Calculated properties

[DFT (r2SCAN)] orthorhombic WHf₃O₈ (space group Cmmm, no. 65): calculated energy gap = 0.00 eV
[GW (G0W0 from PBE)] rhombohedral Cd₂GeSiO₆ (space group R3, no. 146): calculated minimum direct band gap = 3.796 eV
[PBE+U] trigonal CaMgCoF₆ (space group P-31c, no. 163): net spin moment = 0.33 μ_B/atom
[revPBE] tetragonal ZrMoC₂ (space group P4/mmm, no. 123): electronic DOS in a window of about ±0.2 eV centered on the Fermi energy = 0.440 states/eV per atom, Fermi velocity averaged over the Fermi surface = 6.076 10⁵ m/s
[MACE-MPA-0 (machine-learned potential)] rhombohedral Y₄GaN₅ (space group R-3m, no. 166): average volume per atom = 13.7 A^3/atom
[PET-MAD-S 1.6 (machine-learned potential)] cubic CuO (space group F-43m, no. 216): incompressibility = 170 GPa
[DFT-PBEsol] tetragonal Ba₂Zn₃As₂O₂ (space group I4/mmm, no. 139): average volume per atom = 18.6 A^3/atom
[GFN1-xTB (tight binding)] rhombohedral Si₂CGe (space group R3m, no. 160), (0001) biaxial strain, ε = +4.5%: average volume per atom = 18.8 A^3/atom
[GLLB-SC] Pb8SSe4Te3 (space group P3m1): orientationally averaged effective hole mass (harmonic average) = 0.971 m0
[HSE06@PBE] orthorhombic TaNbO₅ (space group Cmcm, no. 63), at a pressure of 2 GPa: calculated energy gap = 3.25 eV
[GFN1-xTB (tight binding)] rhombohedral PbGa₅P₄ (space group R3m, no. 160) (remark: without LO-TO splitting): highest phonon wavenumber at q = 0 (without LO–TO splitting) = 323 cm^-1
[DFT-PBEsol] orthorhombic InAgO (space group Cmme, no. 67): ΔHf = -0.32 eV/atom
[DFT-PBE] Ti2MoCu3 (space group P3m1): electronic DOS in a window of about ±0.2 eV centered on the Fermi energy = 0.955 states/eV per atom
[MACE-MPA-0+D3(BJ) (machine-learned potential)] rhombohedral Ga₅ScN₆ (space group R3, no. 146): average volume per atom = 11.7 A^3/atom
[hybrid DFT (HSE06)] monoclinic Sc₈AlInN₁₀ (space group P2/m, no. 10), (001) biaxial strain, ε = +4.5% (remark: doubtful: the step to a band edge, which was taken from another method's bands, may not hold here): calculated minimum direct band gap = 1.276 eV
[DFT-PBE] HfTiN2 (space group P4/mmm), on the lattice of HfZrN2: electronic DOS in a window of about ±0.2 eV centered on the Fermi energy = 0.471 states/eV per atom, Fermi velocity averaged over the Fermi surface = 6.558 10⁵ m/s